Calculations on ordered GaP0.75Sb0.25 (Amm2) (on the lattice of In4P3Sb) with GFN1-xTB (tight binding) (remark: without LO-TO splitting) yield a highest zone-center phonon of 235 cm-1.

With PET-OMat-S (machine-learned potential), we obtain for Cs2Mg2SbBi (P4mm) a volume of 38.7 Å³/atom.

Calculations on Mo4Rh (R-3m) with MACE-MPA-0 (machine-learned potential) yield a bulk modulus of 273 GPa.

With r2SCAN+D3(BJ), we obtain for ScTlTe3 (Cmc2_1) (on the lattice of ScInTe3) a mean distance to the nearest neighbour of 2.860 Å and a mean distance from the Tl site to its 4 nearest neighbours of 2.866 Å.

With LDA, we obtain for Hf2Ti3VN6 (P-3m1) (remark: doubtful: it includes the strain energy of another functional's geometry) a formation energy of -2.02 eV/atom.

Calculations on CaIn2SnO6 (R3) (at 6 GPa) with HISS yield a lowest optical phonon at the zone centre (negative if imaginary) of 146.9 cm⁻¹.

With rev-vdW-DF2, we obtain for MgI2 (P6_3mc) a lowest optical phonon at the zone centre (negative if imaginary) of 18.28 cm⁻¹, a mean lattice thermal conductivity at 300 K of 2.447 W/(m K), a lattice thermal conductivity across the c axis at 300 K of 3.402 W/(m K) and a mean lattice thermal conductivity at 300 K with a single isotope of each element of 2.449 W/(m K).

Calculations on Ti3CN2 (Cm) with SOGGA11 yield a formation energy of -1.01 eV/atom.